According to harmonic transition-state theory on RPBE//rev-vdW-DF2, the reaction MoCp(CO)2(NO)* → MoCp(CO)2* + NO* on Mo(110) precovered with 1.7 (Cp) per nm² (simulation cell of 1.75 nm² in the surface plane) (remark: the barrier may be too high, as the path starts above the reactants' lowest state; may be too fast, as any rise to the separated fragments isn't counted) has a log10 of the reaction probability per collision from the gas (300 °C, if the layer doesn't block it) of 0.0. At the rev-vdW-DF2 level, the reaction Ni(dmap)* → Ni(CH3N(CH2)CH2CH(CH3)O)* + H* on Ni-terminated δ-Ni2Si(100) (axes b < a < c) (dmap: 1-dimethylamino-2-propoxide) (remark: the barrier may be too low, as DFT didn't follow the whole path) shows a C-H distance in the transition state (breaking bond) of 1.51 Å, a magnitude of the transition state's imaginary frequency (rigid slab) of 786 cm-1, a net Bader charge on the adsorbate in the transition state of -0.53 e and a zero-point correction to the forward barrier of -0.18 eV.